r²SCAN gives neutral V_Au (site 3 of 3) in CuAu5Ca6 (Cmmm) (supercell size: 36 atoms) a density of states within about 0.4 eV of the Fermi level of 0.619 states/eV per atom.
r²SCAN predicts that BaCaAu2 (Fm-3m) has a density of states within about 0.4 eV of the Fermi level of 0.627 states/eV per atom.
r²SCAN gives Mn_Si (next to 2 Si and 6 Zr) in C49 zirconium disilicide (1 out of 36) a density of states within about 0.4 eV of the Fermi level of 0.226 states/eV per atom, a spin polarisation near the Fermi level of 0.41 %, a net spin moment of the cell of 3.983 μB and a largest spin moment on one atom of 3.635 μB.
r²SCAN predicts that Ti3Cu3O (Fd-3m) has a density of states within about 0.4 eV of the Fermi level of 0.861 states/eV per atom.